OFR2 gives Ti2Al5 (I4/mmm) a density of states within about 0.4 eV of the Fermi energy of 0.684 states/eV per atom. DFT-PBEsol gives BaCuAs (Cmcm) an average volume per atom of 24.4 Å3/atom.